Calculated properties

Sr₂ZnN₂ (strontium zinc nitride) (space group C2/m) by r2SCAN meta-GGA -> softest optical mode frequency at q = 0 (negative if unstable) 92.81 cm^-1, mean κ_lat (T = 300 K) 2.842 W/m-K, mean phonon thermal conductivity κph at 300 K, excluding phonon-isotope scattering 2.857 W/m-K
Ba₂ZnGe (barium zinc germanide) (space group Fm-3m) by PBEsol+SOC -> softest optical mode frequency at q = 0 (negative if unstable) 69.64 cm^-1
half-Heusler ZrRuTe, +2.4% uniaxial strain along [111] by r2SCAN meta-GGA -> softest optical mode frequency at q = 0 (negative if unstable) 170.5 cm^-1
W₂MoSi₂C₅ (space group P3m1) by r2SCAN meta-GGA -> softest optical mode frequency at q = 0 (negative if unstable) 52.88 cm^-1
AgCu2I4 (space group P-42m), -1.2% biaxial strain in the (001) plane by DFT (PBEsol) -> softest optical mode frequency at q = 0 (negative if unstable) 43.30 cm^-1
Sc2AgC (space group R-3m) by MACE-MPA-0 (machine-learned potential) -> softest optical mode frequency at q = 0 (negative if unstable) 69.01 cm^-1
BAl₃N₃Sb (space group P3m1) by r2SCAN+rVV10 -> softest optical mode frequency at q = 0 (negative if unstable) 45.33 cm^-1
Hf₂Nb₂CN (space group Cmmm) by PET-OMAD-S (machine-learned potential) -> softest optical mode frequency at q = 0 (negative if unstable) 59.14 cm^-1
Cs₅K₃S₂Se₂ (space group Cm), +2.4% uniaxial strain along [100], other dimensions held by DFT (PBEsol) -> softest optical mode frequency at q = 0 (negative if unstable) 34.56 cm^-1, average electronic part of the relative permittivity 3.520, isotropically averaged refractive index n(λ → ∞) 1.876
KGaSnS₄ (potassium gallium tin sulfide) (space group I-4), +1.5% biaxial strain in the (001) plane, other dimensions held by r2SCAN meta-GGA -> softest optical mode frequency at q = 0 (negative if unstable) 72.71 cm^-1, average electronic part of the relative permittivity 4.362, isotropically averaged refractive index n(λ → ∞) 2.088, birefringence n∥ − n⊥ relative to the optic axis -0.055
Na₃AuO (sodium gold oxide) (space group Pm-3m), +3% biaxial strain in the (001) plane by DFT (PBEsol) -> softest optical mode frequency at q = 0 (negative if unstable) 71.87 cm^-1
Sr₃PbO₄ (strontium lead oxide) (space group Amm2), +4.5% biaxial strain in the (100) plane, other dimensions held by DFT (PBEsol) -> softest optical mode frequency at q = 0 (negative if unstable) -99.54 cm^-1, average electronic part of the relative permittivity 5.220, isotropically averaged refractive index n(λ → ∞) 2.285
hexagonal MoP, -2% biaxial strain in the (11-20) plane by r2SCAN meta-GGA -> softest optical mode frequency at q = 0 (negative if unstable) 417.0 cm^-1, electron-phonon coupling constant λ 0.276, electron MFP at 300 K 10.94 nm
TiTa2C3 (space group Immm), on the lattice of HfTa2C3 by SevenNet-0 (machine-learned potential) -> softest optical mode frequency at q = 0 (negative if unstable) 68.98 cm^-1
Cs₂Na₂OAt₂ (space group I4/mmm) by HSE06 hybrid DFT -> softest optical mode frequency at q = 0 (negative if unstable) -96.12 cm^-1
β-CoGa, +2% uniaxial strain along [001], other dimensions held by PET-OMAD-S (machine-learned potential) -> softest optical mode frequency at q = 0 (negative if unstable) 225.7 cm^-1
MoCl₆ (molybdenum chloride) (space group P-31m), at 1 GPa by PET-OMAD-S+D3(BJ) (machine-learned potential) -> softest optical mode frequency at q = 0 (negative if unstable) 89.77 cm^-1
SrCa₄CdSe₆ (strontium calcium cadmium selenide) (space group C2/m), -2.4% biaxial strain in the (010) plane by r2SCAN meta-GGA -> softest optical mode frequency at q = 0 (negative if unstable) 51.66 cm^-1, average electronic part of the relative permittivity 5.548, isotropically averaged refractive index n(λ → ∞) 2.356
TiAs₂O₆F₂ (space group P-3), on the lattice of TiP2O6F2 by rVV10 -> softest optical mode frequency at q = 0 (negative if unstable) 87.95 cm^-1
Mo₂NiAl₃ intermetallic (space group R-3m) by DFT (PBEsol) -> softest optical mode frequency at q = 0 (negative if unstable) 132.7 cm^-1
Lu₅In intermetallic (space group P4/mmm) by DFT (PBEsol) -> softest optical mode frequency at q = 0 (negative if unstable) 50.56 cm^-1
ordered Cs₀.₅K₁.₅S (space group P-4m2) by r2SCAN meta-GGA -> softest optical mode frequency at q = 0 (negative if unstable) 57.12 cm^-1, mean κ_lat (T = 300 K) 0.912 W/m-K, 300 K lattice thermal conductivity (LTC) transverse to the c axis 0.994 W/m-K, c-axis lattice thermal conductivity at 300 K 0.747 W/m-K, mean phonon thermal conductivity κph at 300 K, excluding phonon-isotope scattering 0.913 W/m-K
Ti2Pt2AlSb (space group I-42d) by DFT (PBEsol) -> softest optical mode frequency at q = 0 (negative if unstable) 94.38 cm^-1
Sr₂GeN₂F₂ (space group P-3m1) by PET-MAD-S 1.6 (machine-learned potential) -> softest optical mode frequency at q = 0 (negative if unstable) 65.47 cm^-1